Crystal & Symmetry & Theory & ΔHf [eV/atom] \\
\hline
Ca₂BN₂I & No. 166 & PET-OMAD-S (machine-learned potential) & -1.4 \\
ScZr4Sn & Cmmm & r²SCAN & -0.3 \\